Computed values

At the r²SCAN level, CaCuGe$_2$O$_6$ [P2$_1$/c, monoclinic] (300 K) shows a lattice contribution to the thermal conductivity of 3.4 W/(m K), a lattice thermal conductivity without isotope scattering of 3.4 W/(m K), a lattice thermal conductivity including grain-boundary scattering (100 nm grains) of 2.7 W/(m K), a lattice thermal diffusivity of 1.3 mm²/s, an isochoric heat capacity per unit volume of 2.64 MJ/(m³ K) and a heat-capacity-weighted phonon–phonon linewidth in per cent of frequency of 2.2.
At the r²SCAN level, BaW2TeO9 [P21] (at 600 K) shows a lattice contribution to the thermal conductivity of 0.93 W/(m K), a lattice thermal conductivity without isotope scattering of 0.93 W/(m K), a lattice thermal conductivity including grain-boundary scattering (100 nm grains) of 0.89 W/(m K), a lattice thermal diffusivity of 0.35 mm²/s, an isochoric heat capacity per unit volume of 2.68 MJ/(m³ K) and a heat-capacity-weighted phonon–phonon linewidth in per cent of frequency of 6.7.